Na2TiWO6 (space group R3) was studied in HSE06, where its ε∞ equals 3.60, its lowest zone-center optical phonon frequency equals 165 cm⁻¹ and its wavenumber of the highest vibrational mode at the Brillouin zone center with TO–LO splitting equals 877 cm⁻¹.